## TiN(111) with a complete O monolayer at the would-be N positions and 1/3 ML of H bound to O, N atom (bonded to 2 H and 2 C) of intact adsorbed HNMe2, coverage 1.08 per nm²
r2SCAN ΔSCF on r2SCAN+rVV10 geometries results
remark: its lab check passed, but had no case like this; an idealized termination; at best metastable, as a reacted form is lower
initial-state part of the N 1s shift (relative to the substrate's own line): 2.08 eV